Simulation summary

We ran DFT (r2SCAN) on an In atom (with a share of the trapped electrons; neighbours O at 2.14, 2.14, 2.20 and 2.31 Å; nearest metal Ga at 2.78 Å; 1.9 Å from the defect) at an O vacancy (charge 0; the missing O was bonded to 1 In, 1 Ga and 1 Zn; nearest metals Ga at 1.5 Å, In at 1.9 Å, Zn at 2.2 Å, Ga at 3.3 Å and Ga at 3.4 Å) in low-density amorphous InGaZnO4 (4.75 g/cm³) (remark: a learned potential made the glass) and found that its change in s-orbital occupation in the atomic sphere relative to the same atom in the defect-free structure is 0.10.